{"compound": "3C-SiC", "space_group": "F-43m", "system": "Cu on Si's site, 3C polytype, charge 0, spin 3/2, about Td symmetry, nucleus: Si with 4 C at 1.88 to 1.89 Å, 6.17 Å from the atom with the most spin, mean of 12 alike", "method": "r2SCAN on HSE06 geometries", "atomic spin population (Voronoi partitioning) [electrons]": 0.003}
{"compound": "polar orthorhombic hafnium dioxide", "space_group": "Pca21, #29", "system": "In substituting for Hf, charge -2, spin 1/2, about C1 symmetry, nucleus: O with 3 Hf at 2.08 to 2.17 Å, 2.53 Å from the atom with the most spin", "method": "r2SCAN on HSE06 geometries", "remark": "this charge is never the stable one; the electron may be partly the host's own", "atomic spin population (Voronoi partitioning) [electrons]": 0.054}